Computed values

monoclinic F1 Se1 Y1 [C2/m]; r²SCAN+D3(BJ); directional harmonic mean hole mass ⟨1/mh*⟩⁻¹ 0.836 m₀; G_VRH 23.22 GPa; modulus of elasticity (Hill average) 62.56 GPa; ν (Hill average) 0.347
rhombohedral Al1 Ca4 Zn2 [R3̄m]; DFT-PBEsol; formation enthalpy -0.1 eV atom⁻¹
rhombohedral Cd1 Mg1 O4 Zn2 [R3m], (112̄0) plane strained biaxially by +3%, remaining dimensions unchanged; DFT-PBEsol (remark: doubtful: the gap is so narrow that the bands may be inverted); conduction-band effective mass 0.11 m₀
rhombohedral Al4 As3 In3 P4 [R3m], under 4.5 GPa pressure; LAK; calculated bandgap energy 1.1 eV
triclinic C₁₃H₁₆Ru [P1̄], under 8 GPa pressure; r²SCAN+D3(BJ); lowest q = 0 optical phonon frequency ν_opt (minus sign if imaginary) 73.11 cm⁻¹
KNaZn3O4 [Cm]; MACE-MPA-0 (machine-learned potential); lowest q = 0 optical phonon frequency ν_opt (minus sign if imaginary) 86.21 cm⁻¹
trigonal As2 La1 Na3 [P3̄m1]; GW (G0W0@HSE06) (remark: doubtful: the result may have an error that comes from the set-up or the analysis); absorption edge at α = 10 μm⁻¹ 2.435 eV; power reflection coefficient at 589 nm 31.43 %; refractive index n (λ = 589 nm) 3.552; imaginary refractive index (589 nm) 0.003; refractive index n (λ = 193 nm) 1.105; imaginary refractive index (193 nm) 2.209
K2GeF6 [Fm-3m]; DFT-PBEsol; bulk modulus B 20 GPa
tetragonal B1 Fe1 Y1 [P4/nmm]; r²SCAN+rVV10 (remark: doubtful: it relaxed to a cell whose proportions differ from the given one's by over 8%); magnetization M 0.5 μB/atom
hexagonal Cr2 Cu3 Ge1 [P6₃/mmc]; SevenNet-0 (machine-learned potential) (remark: not the ground state); bulk modulus B 105 GPa
CaAg6Ge2 [P4/mmm], +2% biaxial strain in the (001) plane; DFT-r2SCAN; out-of-plane strain normal to (001) -2.278 %
tetragonal O6 Pb1 Sr1 Zr2 [P4/mmm], under 6 GPa pressure; DFT-r2SCAN; volume 14 Å³/atom
SnGeSeTe [P21/m]; PBE0; calculated bandgap energy 1.0 eV
Cr1 O6 W1, two-dimensional structure; DFT-r2SCAN; formation enthalpy -1.8 eV atom⁻¹
trigonal Al3 As3 B5 Sb5 [P3m1]; TPSS (remark: doubtful: it includes the strain energy of another functional's geometry); formation enthalpy 0.3 eV atom⁻¹
tetragonal Li8 Pt1 [I4/mmm]; PET-OMat-S (machine-learned potential); volume 17 Å³/atom
rhombohedral Mg2 O6 Sc1 Ta1 [R3]; DFT (LDA) (remark: doubtful: it includes the strain energy of another functional's geometry); formation enthalpy -3.4 eV atom⁻¹
orthorhombic Fe2 Mn2 Ni6 Pd1 Pt5 [Fmm2]; DFT-r2SCAN; formation enthalpy -0.3 eV atom⁻¹
orthorhombic As3 Ga2 In3 P2 [Imm2]; TPSSh; calculated bandgap energy 0.8 eV
antiperovskite Sc3InN [Pm-3m]; vdW-DF-cx; DOS within ~0.2 eV of EF 0.479 states/eV per atom
AuInGeS4 [I-4]; PBEsol+D3; volume 22 Å³/atom
FeV2TeS5 [Cm]; r²SCAN+rVV10 (remark: doubtful); DOS spin polarization near EF -24.27 %
CoNi5 [P4/mmm], +1% biaxial strain in the (001) plane; optB86b-vdW; DOS within ~0.2 eV of EF 1.411 states/eV per atom; DOS spin polarization near EF -76.31 %; highest spin moment of any atom 1.660 μ_B
AgCu [P4/mmm], -1.5% uniaxial strain along [110]; DFT-r2SCAN; average transverse strain 0.596 %